a free-standing (001) film of 6 cation layers cut from polar orthorhombic (Pca21) Hf0.5Zr0.5O2, polar axis c, Hf and Zr in alternate planes, 1×2 cell, with 2 × (OH⁻ added on the positive face and H⁺ added on the negative face), doped with 2 Nd for Hf and 1 O vacancy per 53 Å² cell, dopants in the middle layers; PBEsol on r²SCAN+rVV10 geometries (remark: not checked against measurements; the doped film is only metastable; includes a rearrangement of a face); Nd substitution energy, hexagonal Nd$_2$O$_3$ consumed and monoclinic HfO$_2$ produced -0.069 eV per Nd
free-standing (101)-oriented anatase TiO$_2$ film (I41/amd, 6 cation layers thick), p(2×1), clean surfaces, 2 substitutional Nd at Ti sites with 1 O vacancy per 39 Å² cell, dopants in the surface cation layer; r²SCAN on r²SCAN+rVV10 geometries (remark: not checked against measurements); solution energy (taking up hexagonal Nd2O3 and giving off rutile TiO2) 0.482 eV per Nd; dopant-induced shift in the vacuum-level step ΔE$_{vac}$ (dopant side minus far side) -1.76 eV